Computed values

1. Mg$_3$Ca (Fm$\bar{3}$m): DFT (r2SCAN) permittivity at 633 nm (ε1) -15, permittivity at 633 nm (ε2) 17
2. NiIBr (P63mc): r²SCAN+U+rVV10 hole mass (in the ab plane) 0.87 m_e
3. cesium magnesium phosphate (P2$_1$/c): DFT (r2SCAN) distance to the next valence band 0.00 eV
4. ZrCo3P2 (C2/m): DFT (r2SCAN) plasma frequency 1.59 eV, rms Fermi velocity 1.78 ×10⁵ m/s, resistivity times mean free path 39.0 ×10⁻¹⁶ Ω m², lowest plasma frequency 1.07 eV, highest plasma frequency 1.96 eV, resistivity times mean free path along best axis 27.8 ×10⁻¹⁶ Ω m²
5. Ba2NdWO6 (C2/m): r²SCAN+U shifted to the HSE06 gap (remark: 4f levels left out) calculated onset above band gap 1.63 eV, onset of direct absorption at 10 per μm 2.60 eV, direct absorption at 589 nm 0.27 per μm, efficiency of an ideal solar cell 0.5 μm thick by direct absorption 6.7 %
6. HfMnSi (P-62m): DFT (r2SCAN) volume 15.7 Å³/atom
7. IrAgF$_6$ (I$\bar{4}$m2): DFT (r2SCAN) nearest neighbours (Ir–F) 1.84 Å, nearest neighbours (Ag–F) 2.70 Å
8. InPt$_9$La$_2$ (Cmmm): DFT (r2SCAN) colour CIELAB (L*) 83, colour CIELAB (a*) -2, colour CIELAB (b*) 5, colour CIELAB (C*) 6